Calculations on hexagonal ZnLaSi in P6_3/mmc with r²SCAN yield an elastic stiffness constant C11 of 180 GPa, an elastic stiffness constant C12 of 40.8 GPa, an elastic stiffness constant C13 of 41.8 GPa, an elastic stiffness constant C33 of 131 GPa and an elastic stiffness constant C44 of 61.2 GPa.

Calculations on tetragonal UY2As3 in I4/mmm with r²SCAN yield an E_f of -1.6 eV atom⁻¹.

With r²SCAN, we obtain for tetragonal Ga3Rb in I-4m2 a shortest Ga–Ga distance of 2.43 Å, a dNN(Rb–Ga) of 3.59 Å and a shortest Rb–Rb distance of 3.65 Å.

With r²SCAN, we obtain for orthorhombic AuMgSr2 in Amm2 a g(EF) of 0.67 per eV per atom.

With r²SCAN, we obtain for orthorhombic RhNiCo6 in Amm2 a Drude plasma frequency of 6.16 eV, a √⟨v_F²⟩ of 4.37 ×10⁵ m/s, a ρ0 × λ of 7.73 ×10⁻¹⁶ Ω m², a lowest Drude plasma frequency of 6.11 eV, an ωp,max of 6.22 eV and a resistivity × MFP along the best axis of 6.93 ×10⁻¹⁶ Ω m².

Calculations on BiCmO2Cl2 in P4mm with r²SCAN yield a M_tot of 0.00 μB per formula unit.

Calculations on tetragonal Pd7YAs2 in I4/mmm with r²SCAN yield a G-modulus of 38.9 GPa, a Young modulus of 107 GPa, a Poisson's ratio of 0.38, a density of 9.64 g/cm³, a bulk modulus under hydrostatic loading of 144 GPa and a universal anisotropy factor AU of 0.23.

With r²SCAN, we obtain for hexagonal AlAuSr in P6_3/mmc a fraction of daylight transmitted by a 10-nm-thick film of 51 %, a hyperbolic window width of 0.00 eV and an average interband ε₂ between 800 and 2500 nm of 15.

Calculations on orthorhombic PtSc4Ge3 in Pmm2 with r²SCAN yield a DOS at EF with SOC of 0.59 per eV per atom.

With r²SCAN, we obtain for monoclinic Mn3Co2S8 in C2/m a maximum sphere-projected spin moment of 4.25 μB.

With r²SCAN, we obtain for trigonal Ga2Pd2MgCa in P-3m1 a bulk modulus of 73 GPa.

With r²SCAN, we obtain for orthorhombic PtCo2Ti6 in Immm a g(EF) of 0.88 per eV per atom.

Calculations on tetragonal GaIr2LaP in P4/nmm with r²SCAN yield a real permittivity ε′ at 633 nm of 6.6 and an imaginary part of the dielectric function at 633 nm of 16.

Calculations on rhombohedral Pb9Cl2O8F16 in R-3 with HSE yield a calculated Eg^dir of 6.18 eV, a calculated E_gap with SO coupling of 5.77 eV and a calculated lowest direct energy gap with spin–orbit effects of 5.83 eV.

Calculations on trigonal GaSiAsS in P3m1 with r2SCAN+rVV10 yield a magnitude of e²qQ/h at the S site of 12.2 MHz and a max. NQR freq. (S) of 6.10 MHz.

With r2SCAN+rVV10, we obtain for orthorhombic TlNa3At4 in Cmmm an energy separation between the two highest valence bands of 0.53 eV.

With r2SCAN+rVV10, we obtain for orthorhombic PdSrBa3 in Pmn2_1 a dNN(Sr–Pd) of 3.05 Å and a dNN(Ba–Pd) of 3.12 Å.

Calculations on CsOCN in Ima2 with r²SCAN yield an E_f of -1.1 eV atom⁻¹.

Calculations on tetragonal VGdO4 in P4/nbm with r²SCAN yield a ⟨V_Bader⟩(Gd) of 14.0 Å³, a ⟨V_Bader⟩(V) of 6.9 Å³ and a ⟨V_Bader⟩(O) of 12.9 Å³.

With r²SCAN, we obtain for monoclinic Ga4In2Ag5 in C2/m an interband ε2 at 3 eV of 8.5 and an interband ε2 at 5 eV of 3.0.

Calculations on MgNbPt2 in P4/mmm with r²SCAN yield a dNN(Mg–Pt) of 2.77 Å and a dNN(Nb–Pt) of 2.82 Å.

Calculations on half-Heusler BiPtGd with r2SCAN+rVV10 yield a bulk modulus of 99 GPa.

With r²SCAN, we obtain for orthorhombic Ir8Mg3B6 in Fmmm a Drude plasma frequency of 3.10 eV, a √⟨v_F²⟩ of 5.46 ×10⁵ m/s, a ρ0 × λ of 28.9 ×10⁻¹⁶ Ω m², a lowest Drude plasma frequency of 2.84 eV, an ωp,max of 3.46 eV and a resistivity × MFP along the best axis of 23.3 ×10⁻¹⁶ Ω m².

Calculations on tetragonal Al4BaAs2O12 in I4/m with r²SCAN yield an electron DOS effective mass of 0.58 m₀, a 300 K effective density of conduction-band states NC of 1.1e+19 cm⁻³, a CB1–CB2 separation of 0.33 eV, a mh* of 2.5 m₀, a density of states effective mass of holes of 2.4 m₀ and an effective DOS Nv (T = 300 K) of 9.3e+19 cm⁻³.

Calculations on monoclinic Cu7Pd3 in C2/m with r²SCAN yield a g(EF) of 0.30 per eV per atom.

Calculations on cubic NaCl3 in Pm-3n with r²SCAN yield an interband ε2 at 0.5 eV of 12, an interband ε2 at 0.75 eV of 8.9, an interband ε2 at 1 eV of 7.3, an interband ε2 at 1.25 eV of 4.2, an interband ε2 at 1.5 eV of 2.4 and an interband ε2 at 2 eV of 1.1.

Calculations on rhombohedral IrCeH6 in R-3m with r²SCAN yield a ⟨V_Bader⟩(Ce) of 19.2 Å³, a ⟨V_Bader⟩(Ir) of 18.7 Å³ and a ⟨V_Bader⟩(H) of 5.9 Å³.

Calculations on orthorhombic NpPN in Cmcm with r²SCAN yield a magnetization M of 0.0 μB per atom.

With r²SCAN, we obtain for AgIn2Ga in Amm2 a calculated Eg of 0.0 eV.

With r²SCAN, we obtain for tetragonal Ag3KCs4F12 in I4/mmm an E_f of -2.2 eV atom⁻¹.

Calculations on monoclinic CrWV3 in C2/m with r²SCAN yield a perceptual lightness L* of 80, a colour parameter a* of 0.00, a yellowness (b*) of 2 and a chroma in the CIE L*a*b* colour space of 2.

Calculations on trigonal MoV2K3O8 in P-3m1 with r2SCAN+U yield a dNN(V–O) of 1.65 Å, a dNN(Mo–O) of 2.10 Å and a dNN(K–O) of 2.56 Å.